At the PBE level, ZrSi4GeN8 in I-4 (+0.8% biaxial strain in the (001) plane) shows a total energy per atom referenced to zero strain of 1.036 meV/atom and a mean in-plane stress σ∥ (positive = tensile) of 1.884 GPa. According to vdW-DF-C09, SiSn in Pmma, orthorhombic ((100) plane strained biaxially by -2.4%) has a total energy per atom referenced to zero strain of 12.61 meV/atom and a mean in-plane stress σ∥ (positive = tensile) of -3.143 GPa. According to SevenNet-l3i5 (machine-learned potential), Bi2Se in P-3m1, trigonal ((10-10) plane strained biaxially by +1.2%) has a total energy per atom referenced to zero strain of 1.360 meV/atom and a mean in-plane stress σ∥ (positive = tensile) of 0.554 GPa. According to SevenNet-0 (machine-learned potential), ScInSiGeO7 in P1 (+1.2% biaxial strain in the (001) plane) has a total energy per atom referenced to zero strain of 2.151 meV/atom and a mean in-plane stress σ∥ (positive = tensile) of 2.248 GPa. According to PET-OMAD-S (machine-learned potential), PbSi2Ge3 in C222 (+1.5% biaxial strain in the (010) plane) has a total energy per atom referenced to zero strain of 2.802 meV/atom and a mean in-plane stress σ∥ (positive = tensile) of 1.192 GPa. According to PET-OMAD-S (machine-learned potential), MgZn2O3 in Cm (+0.75% biaxial strain in the (001) plane) has a total energy per atom referenced to zero strain of 0.698 meV/atom and a mean in-plane stress σ∥ (positive = tensile) of 1.250 GPa. At the PBE level, HgZnSe2 in P3m1 (+1.6% biaxial strain in the (0001) plane, other dimensions held) shows a total energy per atom referenced to zero strain of 3.869 meV/atom and a mean in-plane stress σ∥ (positive = tensile) of 1.581 GPa. According to PBE+D3, InGaAsSb in Pmm2, orthorhombic (+2.4% biaxial strain in (100), no Poisson relaxation) has a total energy per atom referenced to zero strain of 12.27 meV/atom and a mean in-plane stress σ∥ (positive = tensile) of 2.707 GPa. At the AM05 level, CsCl-type SiRu in Pm-3m, cubic ((001) plane strained biaxially by +0.8%) shows a total energy per atom referenced to zero strain of 2.789 meV/atom and a mean in-plane stress σ∥ (positive = tensile) of 4.503 GPa. According to PBEsol+U, Ba2TiSnO6 in Amm2, orthorhombic (uniaxial [001] strain of +2.4%, laterally clamped) has a total energy per atom referenced to zero strain of 5.423 meV/atom and a uniaxial stress (tension positive) of 5.143 GPa. At the MACE-MPA-0+D3(BJ) (machine-learned potential) level, BaLaGaO4 in I4mm, tetragonal (+1.5% strain applied along the [001] axis) shows a total energy per atom referenced to zero strain of 1.177 meV/atom and a uniaxial stress (tension positive) of 1.400 GPa. At the PBE level, a sheet of SnGeSe2 (+1.2% biaxial strain in its plane) shows a total energy per atom referenced to zero strain of 1.673 meV/atom and a mean in-plane 2D stress (positive = tensile) of 0.535 N/m. At the PBEsol level, an isolated sheet of BiSbS3 (uniaxial strain of +1.5% in the sheet plane, transverse to the shortest primitive vector, no Poisson relaxation) shows a total energy per atom referenced to zero strain of 1.377 meV/atom and a uniaxial membrane stress (negative in compression) of 1.141 N/m. At the PET-MAD-S 1.6 (machine-learned potential) level, YSc2In3N6 in P3m1, trigonal (+2% biaxial strain in (0001), no Poisson relaxation) shows a total energy per atom referenced to zero strain of 13.66 meV/atom and a mean in-plane stress σ∥ (positive = tensile) of 8.366 GPa. According to MACE-MPA-0 (machine-learned potential), CrCoNi2B4 in Pm, monoclinic ((001) plane strained biaxially by +0.75%) has a total energy per atom referenced to zero strain of 1.042 meV/atom and a mean in-plane stress σ∥ (positive = tensile) of 2.760 GPa. At the PET-OMat-S (machine-learned potential) level, CoPdSi2 in P21 (-0.8% biaxial strain in the (001) plane) shows a total energy per atom referenced to zero strain of 0.930 meV/atom and a mean in-plane stress σ∥ (positive = tensile) of -1.433 GPa.